DFT results

Hg2Cd5STe6 (Cm) (under biaxial strain of +2.4% in the (001) plane, other dimensions fixed) was studied in Stillinger-Weber (force field), where its ΔE vs. the undeformed cell equals 11.52 meV per atom and its avg. in-plane stress (+ = tension) equals 2.272 GPa.
A sheet of As2Se3 (+1.2% biaxial strain in its plane) was studied in MACE-MPA-0 (machine-learned potential), where its ΔE vs. the undeformed cell equals 1.381 meV per atom and its mean in-plane 2D stress (positive = tensile) equals 0.469 N/m.
Within DFT (r2SCAN), Pb2Sn2HgS5 (Cm) (+1.5% biaxial strain in the (001) plane, other dimensions held) is found to have a ΔE vs. the undeformed cell of 2.731 meV per atom and an avg. in-plane stress (+ = tension) of 1.159 GPa.
scheelite-type yttrium orthovanadate (I41/a) (-1.2% (100) biaxial strain) was studied in DFT (r2SCAN), where its ΔE vs. the undeformed cell equals 2.654 meV per atom and its avg. in-plane stress (+ = tension) equals -2.743 GPa.
Within PET-OMat-S (machine-learned potential), barium fluoride (P4/nmm) (-1.5% [110] uniaxial strain, lateral dimensions fixed) is found to have a ΔE vs. the undeformed cell of 0.765 meV per atom and a uniaxial stress σ (positive in tension) of -0.894 GPa.
Within MACE-MPA-0 (machine-learned potential), Fe2CoMn (P4/mmm) (under uniaxial strain of -0.75% in the [001] direction) is found to have a ΔE vs. the undeformed cell of 0.255 meV per atom and a uniaxial stress σ (positive in tension) of -0.973 GPa.
Within HISS+SOC, PdLaSi2 (Cmcm) (+0.75% (001) biaxial strain) is found to have a ΔE vs. the undeformed cell of 1.208 meV per atom and an avg. in-plane stress (+ = tension) of 1.377 GPa.
Fe5Co3NiPd (Cm) (-0.75% uniaxial strain along [010]) was studied in EAM (force field), where its ΔE vs. the undeformed cell equals 0.306 meV per atom and its uniaxial stress σ (positive in tension) equals -1.127 GPa.
Within SevenNet-l3i5 (machine-learned potential), Co8Fe (I4/mmm) (under uniaxial strain of +2% in the [110] direction) is found to have a ΔE vs. the undeformed cell of 1.484 meV per atom and a uniaxial stress σ (positive in tension) of 2.278 GPa.
Within PET-OMat-S+D3(BJ) (machine-learned potential), titanium trisulfide (P21/m) (+1.8% shear, axes [100] and [010]) is found to have a ΔE vs. the undeformed cell of 0.618 meV per atom and a tangential stress of 0.604 GPa.
InMnNb2 (P4/mmm) (-1% (001) biaxial strain) was studied in MACE-MPA-0 (machine-learned potential), where its ΔE vs. the undeformed cell equals 2.570 meV per atom and its avg. in-plane stress (+ = tension) equals -2.412 GPa.
Within SevenNet-0 (machine-learned potential), TiHf2SiO8 (Cmm2) (-2% (001) biaxial strain) is found to have a ΔE vs. the undeformed cell of 9.669 meV per atom and an avg. in-plane stress (+ = tension) of -7.216 GPa.
SiSn (P-3m1) (+2% uniaxial strain along [11-20]) was studied in DFT (r2SCAN), where its ΔE vs. the undeformed cell equals 3.629 meV per atom and its uniaxial stress σ (positive in tension) equals 2.127 GPa.
CsErCdTe3 (Cmcm) (+1.5% uniaxial strain along [001], other dimensions held) was studied in SevenNet-l3i5 (machine-learned potential), where its ΔE vs. the undeformed cell equals 1.058 meV per atom and its uniaxial stress σ (positive in tension) equals 0.572 GPa.
Co2Zr2HfSc2 (P1) (+2% [100] uniaxial strain, lateral dimensions fixed) was studied in PET-OMat-S (machine-learned potential), where its ΔE vs. the undeformed cell equals 3.006 meV per atom and its uniaxial stress σ (positive in tension) equals 2.450 GPa.
Within DFT (PBEsol), lithium metasilicate (Cmc21) (under uniaxial strain of +1.2% in the [010] direction) is found to have a ΔE vs. the undeformed cell of 0.372 meV per atom and a uniaxial stress σ (positive in tension) of 1.318 GPa.
Ge6Se5Te (C2/m) (-0.5% uniaxial strain along [010]) was studied in DFT (PBEsol), where its ΔE vs. the undeformed cell equals 0.183 meV per atom and its uniaxial stress σ (positive in tension) equals -0.440 GPa.
Within PET-MAD-S 1.6 (machine-learned potential), CuSr2O2I (R-3m) (under biaxial strain of -2.4% in the (0001) plane, other dimensions fixed) is found to have a ΔE vs. the undeformed cell of 11.08 meV per atom and an avg. in-plane stress (+ = tension) of -3.258 GPa.
ZnBa2O3 (Immm) (under uniaxial strain of -1% in the [100] direction) was studied in DFT (r2SCAN), where its ΔE vs. the undeformed cell equals 0.639 meV per atom and its uniaxial stress σ (positive in tension) equals -0.971 GPa.
Hf4SnS4Se6 (P3m1) (+1% uniaxial strain along [1-100]) was studied in r2SCAN+rVV10, where its ΔE vs. the undeformed cell equals 0.902 meV per atom and its uniaxial stress σ (positive in tension) equals 1.255 GPa.
Within DFT (r2SCAN), Ti3Te4 (R-3) (-1% biaxial strain in the (0001) plane) is found to have a ΔE vs. the undeformed cell of 0.708 meV per atom and an avg. in-plane stress (+ = tension) of -0.394 GPa.
Pb4SnSTe4 (I4/mmm) (-2.4% uniaxial strain along [001]) was studied in DFT (r2SCAN), where its ΔE vs. the undeformed cell equals 7.601 meV per atom and its uniaxial stress σ (positive in tension) equals -3.209 GPa.
Ga5As2Sb3 (I-4m2) (under uniaxial strain of +2.4% in the [110] direction) was studied in DFT (r2SCAN), where its ΔE vs. the undeformed cell equals 3.347 meV per atom and its uniaxial stress σ (positive in tension) equals 1.798 GPa.
Within SG4, Zn3Hg3Se4Te2 (Cm) (+0.8% (100) biaxial strain) is found to have a ΔE vs. the undeformed cell of 0.673 meV per atom and an avg. in-plane stress (+ = tension) of 0.508 GPa.